First-principles data

Crystal, System, Method, Remark, X-ray absorption cross-section σ at O K-edge peak 1 of 2 [Mb], O K-edge XAS peak cross-section (peak 2 of 2) [Mb]
InGaZnO4 with an amorphous structure, "O atom (neighbours Ga at 1.87 Å (which has 4 O), Zn at 1.96 Å (4 O), Zn at 2.14 Å (4 O), Ga at 2.24 Å (5 O)), defect-free, melt-quenched sample 6, broadened by 1 eV, energy scale aligned to the experimental peak of ZnO", LAK with a full core hole on r²SCAN geometries, not checked against measurements; a learned potential made the glass, 1.21, 0.36